Computed values

Cs2NaScCl6 double perovskite (Fm-3m) by r2SCAN meta-GGA (remark: doubtful: the result may have an error that comes from the set-up or the analysis) → me* 3.18 mₑ